Formula, Case, Method, Remark, Thermochemical threshold Eth(0 K) [eV]
the gas-phase dissociative ionization e⁻ + Nb(NtBu)Br3 → NbBr3 + NtBu⁺ (rearranged) + 2 e⁻, -, ωB97M-V//ωB97X-D3(BJ), not checked against measurements; the double hybrid and the other functionals disagree, 11.47
gas-phase ion-pair dissociation e⁻ + SbFCl2 → SbFCl⁺ + Cl⁻ + e⁻, -, B2GP-PLYP-D3(BJ)//ωB97X-D3(BJ), not checked against measurements, 8.36
the gas-phase ion-pair formation e⁻ + AlBr3 → AlBr2⁺ + Br⁻ + e⁻, -, ωB97M-V//ωB97X-D3(BJ), not checked against measurements, 8.42
gas-phase dissociative ionization e⁻ + AlCl2(dmae) → AlCl2⁺ + dmae + 2 e⁻, dmae: 2-dimethylaminoethoxo, r2SCAN-D4//ωB97X-D3(BJ), not checked against measurements, 13.61
the gas-phase dissociative electron attachment e⁻ + GeMe3I → GeMe2I + CH3⁻, -, r2SCAN-D4//ωB97X-D3(BJ), not checked against measurements, 3.18
dissociative electron capture by gaseous OsOF2 to give OsF2 + O⁻, -, r2SCAN-D4//ωB97X-D3(BJ), not checked against measurements, 4.39
the gas-phase dissociative electron attachment e⁻ + SnCl2(py) → SnCl(py) + Cl⁻, py: pyridine, PBE0-D3(BJ)//ωB97X-D3(BJ), not checked against measurements, 0.50
the gas-phase dissociative ionization e⁻ + SnCl3(OSiH3) → SnCl2(OSiH3)⁺ + Cl + 2 e⁻, -, ωB97M-V//ωB97X-D3(BJ), not checked against measurements, 12.03
the gas-phase dissociative ionization e⁻ + ZnMe(dmp) → Zn(dmp) + CH3⁺ + 2 e⁻, dmp: 3-dimethylaminopropyl, ωB97M-V//ωB97X-D3(BJ), not checked against measurements, 12.96
gas-phase dissociative electron attachment e⁻ + HfF(NMe2) → HfF + NMe2⁻, -, PBE0-D3(BJ)//ωB97X-D3(BJ), not checked against measurements, 3.42
gas-phase dissociative ionization e⁻ + RhMe(CO)4 → RhMe(CO)3 + CO⁺ + 2 e⁻, -, B2GP-PLYP-D3(BJ)//ωB97X-D3(BJ), not checked against measurements, 14.76
gas-phase dissociative electron attachment e⁻ + SiF3(NHtBu) → SiF3 + NHtBu⁻, -, PBE0-D3(BJ)//ωB97X-D3(BJ), not checked against measurements, 4.07
gas-phase ion-pair dissociation e⁻ + SnF2Cl2 → SnF2Cl⁺ + Cl⁻ + e⁻, -, B2GP-PLYP-D3(BJ)//ωB97X-D3(BJ), not checked against measurements, 9.54
"dissociative electron ionisation of an isolated SiCl3(O2CH) molecule into SiCl2(O2CH)⁺, atomic chlorine and 2 outgoing electrons", -, ωB97M-V//ωB97X-D3(BJ), not checked against measurements, 11.39
gas-phase dissociative ionization e⁻ + MoCl5(NHMe2) → MoCl4(NHMe2) + Cl⁺ + 2 e⁻, -, PBE0-D3(BJ)//ωB97X-D3(BJ), not checked against measurements, 14.76
gas-phase dissociative electron attachment e⁻ + Ga(MeCp)Me2 → GaMe2⁻ + MeCp, -, ωB97M-V//ωB97X-D3(BJ), not checked against measurements, 1.88
gas-phase dissociative electron attachment e⁻ + AlMe2(dmp) → AlMe(dmp)⁻ + CH3, dmp: 3-dimethylaminopropyl, ωB97M-V//ωB97X-D3(BJ), not checked against measurements, 3.50
gas-phase dissociative electron attachment e⁻ + WF5(OiPr) → WF5 + OiPr⁻, -, PBE0-D3(BJ)//ωB97X-D3(BJ), not checked against measurements, 2.31
gas-phase ion-pair dissociation e⁻ + WCl2 → WCl⁺ + Cl⁻ + e⁻, -, r2SCAN-D4//ωB97X-D3(BJ), not checked against measurements; a ground state's spin is unsure, 8.96
the gas-phase dissociative ionization e⁻ + InS → In⁺ + S + 2 e⁻, -, r2SCAN-D4//ωB97X-D3(BJ), not checked against measurements, 9.13
gas-phase ion-pair formation e⁻ + Sn(OH)(Me-amd) → Sn(OH)⁺ + Me-amd⁻ + e⁻, "Me-amd: N,N'-dimethylacetamidinato", PBE0-D3(BJ)//ωB97X-D3(BJ), not checked against measurements, 8.58
dissociative electron capture by gaseous CHBrI2 to give CHBrI + I⁻, -, CCSD(T)//ωB97X-D3(BJ), not checked against measurements, -1.05
the gas-phase dissociative electron attachment e⁻ + VOF2 → VOF⁻ + F, -, ωB97M-V//ωB97X-D3(BJ), not checked against measurements, 3.94
the gas-phase dissociative electron attachment e⁻ + ZrF4(py) → ZrF3(py)⁻ (rearranged) + F, py: pyridine, ωB97M-V//ωB97X-D3(BJ), not checked against measurements, 4.95
the gas-phase dissociative ionization e⁻ + PdCp → Pd + Cp⁺ + 2 e⁻, -, B2GP-PLYP-D3(BJ)//ωB97X-D3(BJ), not checked against measurements; a structure keeps a stray imaginary mode, 10.07
gas-phase dissociative ionization e⁻ + GeMe3(vinyl) → GeMe2(vinyl) + CH3⁺ + 2 e⁻, -, PBE0-D3(BJ)//ωB97X-D3(BJ), not checked against measurements, 13.26
"dissociative electron ionisation of an isolated CrOF4 molecule into CrF4⁺, atomic oxygen and 2 outgoing electrons", -, ωB97M-V//ωB97X-D3(BJ), not checked against measurements; the double hybrid and the other functionals disagree, 13.29
the gas-phase dissociative electron attachment e⁻ + PMe2(NCO) → PMe2⁻ + NCO, -, B2GP-PLYP-D3(BJ)//ωB97X-D3(BJ), not checked against measurements, 3.44
gas-phase dissociative ionization e⁻ + PhNMe2 → Ph + NMe2⁺ + 2 e⁻, "parent molecule: N,N-dimethylaniline", B2GP-PLYP-D3(BJ)//ωB97X-D3(BJ), "this method's mean absolute error is over its lab check's limit; a ground state's spin is unsure; the ion is taken intact, though it has a lower isomer", 12.80
gas-phase dissociative ionization e⁻ + 4-MeOC6H4NH2 → C6H6N⁺ (SMILES Nc1cc[c]cc1) + OCH3 + 2 e⁻, parent molecule: 4-methoxyaniline, r2SCAN-D4//ωB97X-D3(BJ), -, 11.44
gas-phase dissociative electron attachment e⁻ + CF3CH=CF2 → CF2=CH⁻ + CF3, "parent molecule: 1,1,3,3,3-pentafluoropropene", CCSD(T)//ωB97X-D3(BJ), not checked against measurements, 2.85
gas-phase dissociative electron attachment e⁻ + MeSO3H → CH3SO3⁻ + H, parent molecule: methanesulfonic acid, CCSD(T)//ωB97X-D3(BJ), not checked against measurements, 0.17